First-principles data

At the RPBE//rev-vdW-DF2 level, the Co(CO)4* → Co(CO)3* + CO* step on a mixed Al/Co-terminated CoAl(110) slab carrying 4.4 co-adsorbed H per nm² (A = 0.91 nm²) shows an E_a,app (from the gas-phase reactant) of -2.26 eV. At the RPBE//rev-vdW-DF2 level, the dissociation of adsorbed (CH3)2NNH2 into CH3N(CH2)NH2* and H* on Ir(111) bearing 1.9 hexafluoroacetylacetonate per nm² (1.61 nm² cell, hfac: hexafluoroacetylacetonate) (remark: any barrier to entering the layer is left out) shows an E_a,app (from the gas-phase reactant) of 0.67 eV.